DFT results

N2H4(ads) → NH2NH(ads) + H(ads) on Ru(0001) with 1.3 nm⁻² of preadsorbed 1,5-cyclooctadiene, 1.59 nm² cell, cod: 1,5-cyclooctadiene by rev-vdW-DF2 (remark: not checked against measurements) => reaction energy (each species adsorbed separately) -0.80 eV
dissociation of adsorbed N2H4 into adsorbed NH2NH and H on NH-precovered Ir(211) (9.1 NH per nm²), lateral cell area: 1.09 nm² by r2SCAN+rVV10//rev-vdW-DF2 (remark: not checked against measurements; the layer rearranges into a higher form than its reference, and a lower one may exist) => reaction energy (each species adsorbed separately) 0.31 eV
OH-functionalized amorphous SiO2 (4.1 groups/nm²), reaction O-H* + O-La(OH)2* → (O)2La(OH)* + H2O (condensation; following O-H* + LaCp3 → O-La(C5H5)2* + CpH and then O-La(C5H5)2* + H2O → O-La(C5H5)(OH)* + CpH and then O-La(C5H5)(OH)* + H2O → O-La(OH)2* + CpH; the grafted La is bonded to two O and three OH of the surface), lateral cell size 1.45 nm² by HSE06-D3(BJ)//r2SCAN+rVV10 (remark: not checked against measurements; one patch of a glass that a learned potential made; other bonds change too; the initial surface has a lower form) => reaction energy (to the separated products) 0.38 eV, reaction energy (to the adsorbed products, before desorption) -0.53 eV
elementary step RhCl(CO)2* + * → RhCl(CO)* + CO* on Rh(100) by optB88-vdW//rev-vdW-DF2 (remark: this method puts whole depositions too far uphill) => reaction energy (each species adsorbed separately) -0.35 eV
the reaction Al(CH3CH(CH2)CH3)F* → Al(CH3CH(CH2)CH3)* + F* on Al-terminated D023-ZrAl3(110) by optB88-vdW//rev-vdW-DF2 (remark: this method puts whole depositions too far uphill) => reaction energy (each species adsorbed separately) 0.26 eV